Computed values

Bi<sub>2</sub>(SO<sub>3</sub>)(SO<sub>4</sub>)<sub>2</sub> in Cc by hybrid DFT (HSE06) => computed band gap E<sub>g</sub> 5.1 eV
NaBa<sub>2</sub>Cr<sub>4</sub>P<sub>4</sub> in I4mm by r2SCAN+rVV10 => ρ<sub>calc</sub> 4.59 g/cm³, energy relative to competing phases 52 meV atom⁻¹, cohesive energy per atom 3.89 eV atom⁻¹, DOS at the Fermi level 0.52 per eV per atom
MnFe<sub>3</sub>SiTe<sub>2</sub>Cl<sub>2</sub> in P3m1 by DFT (r2SCAN) (remark: the magnetic order is undecided) => maximum local magnetic moment 4.52 μ_B, volume magnetization μ<sub>0M</sub> 0.11 T, absolute DOS spin polarization at E<sub>F</sub> 55 %, energy change from FM to the most stable non-FM ordering -0.1 meV per magnetic atom
MgScCrS4 in Imma by DFT (r2SCAN) => maximum local magnetic moment 2.79 μ_B, volume magnetization μ<sub>0M</sub> 0.00 T, energy change from FM to the most stable non-FM ordering -5 meV per magnetic atom
Cu<sub>4</sub>Sn<sub>3</sub>Sb in P3m1 by r2SCAN+rVV10 => energy relative to competing phases 44 meV atom⁻¹, DOS at the Fermi level 0.35 per eV per atom
La<sub>4</sub>Mg<sub>7</sub>Ge<sub>6</sub> in C2/m by DFT (r2SCAN) => maximum local magnetic moment 0.13 μ_B, volume magnetization μ<sub>0M</sub> 0.03 T, absolute DOS spin polarization at E<sub>F</sub> 26 %
Sr<sub>2</sub>Si<sub>5</sub>N<sub>8</sub> in Pmn2<sub>1</sub> by an estimate of Ce³⁺'s light (r2SCAN+U ΔSCF and a learned potential's force constants, scaled to measurement) => estimated Ce³⁺ 5d→4f emission energy 2.45 eV
CsPaO3 in C2/m by DFT (r2SCAN) => average volume per atom 22 Å³/atom